DFT results

Q: What does DFT-PBE give for NbMnB2 (Amm2) (no spin)?
A: The cell volume per atom is 9.8 Å3/atom.